First-principles data

We ran harmonic transition-state theory on r2SCAN+rVV10//rev-vdW-DF2 on the reaction SiH2Cl2* → SiH2Cl* + Cl* on Si-terminated MnP-type RhSi(011) (axes b < a < c) precovered with 12.6 Si per nm² (1.58 nm² cell) (remark: the same calculation in rev-vdW-DF2 missed its lab check on clean surfaces' barriers; the surface itself rearranges; the search may have missed a lower arrangement of the layer) and found that its common logarithm of the rate constant of the back reaction in s⁻¹ per site, at 300 °C and unit coverages is -0.4. When the reactant adduct in the vapor-phase protolysis step W(CH3)4(NH2)2 + NH3 → W(CH3)3(NH2)3 + CH4 (singlet spin state) is calculated with ωB97X-D3(BJ), the r_H–C (bond formed during the reaction) is 2.38 Å and the bond order (Mayer) of the H–C bond formed on going from reactants to products is 0.00. We ran HSE06 on r2SCAN geometries on an O atom (bonded to 1 In and 2 Ga; 2.67 Å from the defect) at an O vacancy with one H 3.1 Å away (charge -1; as H on metal; the missing O was bonded to 2 Ga and 1 Zn; the metals nearest to the vacant site are In at 1.8 Å, Zn at 2.1 Å, Ga at 2.7 Å, In at 3.0 Å and Ga at 3.1 Å) in a-In–Ga–Zn–O with cation ratio In:Ga:Zn = 1:1:2 (remark: such values missed their lab check; a learned potential made the glass; it may ionize in a larger cell; metals trap two of the electrons, and in HSE06 such forms are almost never as stable as charge +1) and found that its ¹⁷O quadrupolar coupling constant C_Q is 6.03 MHz. When the reaction Ru(EtCp)(dmpd)* → Ru(EtCp)* + dmpd* on Ru(0001) precovered with 7.5 CO per nm² (1.59 nm² cell, dmpd: 2,4-dimethylpentadienyl) is calculated with r2SCAN+rVV10//rev-vdW-DF2 (remark: the same calculation in rev-vdW-DF2 missed its lab check on clean surfaces' barriers; the barrier may be too high, as the path starts above the reactants' lowest state; any barrier to entering the layer is left out; DFT didn't follow the whole path), the transition-state level on the energy profile, with the gas-phase reactant as zero is -0.62 eV. We ran r2SCAN meta-GGA on Cu on In's site at the P core of the 90° Shockley partial in InP (space group F-43m) (Burgers vector 1/6⟨112⟩, line along ⟨110⟩, glide plane (111), core structure: glide set, with the double-period reconstruction, one defect per 16.7 Å of line) and found that its nearest-neighbour distance of Cu in the bulk, charge state -2 is 2.31 Å and its Löwdin charge of Cu in the bulk, charge state -2 is 0.76 e. When gaseous W(NH2)3 (name: triamidotungsten) is calculated with binary-encounter-Bethe (BEB) theory on G0W0 levels//ωB97X-D3(BJ) (remark: not checked against measurements), the electron-impact total ionization cross section (TICS) at 50 eV is 15.4 Å², the electron-impact total ionization cross section (TICS) at 70 eV is 15.9 Å², the electron-impact total ionization cross section (TICS) at 100 eV is 15.3 Å², the electron-impact total ionization cross section (TICS) at 200 eV is 12.1 Å², the electron-impact total ionization cross section (TICS) at 500 eV is 7.06 Å² and the electron-impact total ionization cross section (TICS) at 1000 eV is 4.28 Å². When polar orthorhombic (Pca21) HfO2 with Al on 12.5% of the cation sites and Mo on 6.25% of the cation sites (fully relaxed (zero stress), one Hf26Al4Mo2O64 SQS realization, single ferroelectric domain, Voigt axes 1 ∥ long lattice vector and 3 ∥ P counted from fluorite) is calculated with DFT-LDA (remark: not checked against measurements), the stiffness tensor element c44 is 76 GPa, the stiffness tensor element c55 is 67 GPa and the stiffness tensor element c66 is 112 GPa. When H_i defect in amorphous In-Al oxide, cation ratio In:Al = 2:1 (EF = E_CBM, μ = ½E(H2)) is calculated with HSE06 (relaxed in HSE06) (remark: a learned potential made the glass; not checked against measurements), the σ of the defect formation energy E^f over all sampled sites for q = +1 is 0.16 eV and the standard deviation of E_form across sites for q = -1 (only the hydride included at q = -1) is 0.23 eV. When Fe on Ga's site next to interstitial H in wurtzite GaN (space group P63mc) (in its lowest form at each charge) is calculated with DD-r2SCAN (remark: not checked against measurements), the defect relaxation volume in charge state +1 at EF = E_VBM is 7.2 Å3, the V_rel (q = +1, EF = CBM) is 13.2 Å3, the strain derivative of the defect formation energy, dE_f/dε, for biaxial tension in the (001) plane, q = +1, EF at the VBM is -175 meV/% and the linear coefficient of E_f(ε) for uniaxial stress in the [100] direction, ε > 0 in tension, charge state +1, εF at the VBM is -59 meV/%. We ran r2SCAN molecular dynamics on a lattice N atom given an initial recoil energy in disilicon dinitride oxide (Si2N2O-type structure (a > b > c), 3 Si neighbours, 200 atoms, 0 K, knock-on launched ≈3° from [001], 63° off the nearest bonded-neighbour direction, 0.2 Å impact parameter with the N atom 4.8 Å ahead) and found that its maximum displacement of the primary knock-on atom after a recoil of 11.9 eV is 1.43 Å, its maximum displacement of the primary knock-on atom after a recoil of 14.3 eV is 1.59 Å, its maximum displacement of the primary knock-on atom after a recoil of 17.2 eV is 1.77 Å, its maximum displacement of the primary knock-on atom after a recoil of 20.6 eV is 1.91 Å, its maximum displacement of the primary knock-on atom after a recoil of 24.8 eV is 2.01 Å and its maximum displacement of the primary knock-on atom after a recoil of 29.7 eV is 2.09 Å. When Nb interstitial in a-W2C (starting positions at the largest voids, after relaxation, mean over sites) is calculated with r2SCAN meta-GGA (remark: this method missed its lab check; a learned potential made the glass; some hops end in hardly any well; an estimate, as the glass settled further at some sites; single hops understate the barrier to diffusion), the solution energy at the saddle point of the lowest-barrier hop, relative to bulk Nb is 2.96 eV. We ran RPBE//rev-vdW-DF2 on the reaction Ir(C2H4)2(acac)* → Ir(C2H4)2* + acac* on Ir(111) precovered with 23.0 B per nm² (1.61 nm² cell, acac: acetylacetonate) (remark: the layer has a lower arrangement that the search missed; the barrier may be too high, as the path starts above the reactants' lowest state; the search may have missed a lower arrangement of the layer; the saddle is mainly another motion than the bond's breaking) and found that its barrier height from the adsorbed reactant to the transition state is 0.34 eV and its transition-state level on the energy profile, with the gas-phase reactant as zero is -0.15 eV.